Simulation summary

Formula  Symmetry  Method  Remark  Maximum local spin moment [μB]
CoMgCr4O8  F-43m, No. 216  DFT-PBEsol  not the ground state; doubtful: the moment doesn't fit the electron count, so bands are partly filled on this k-mesh  2.288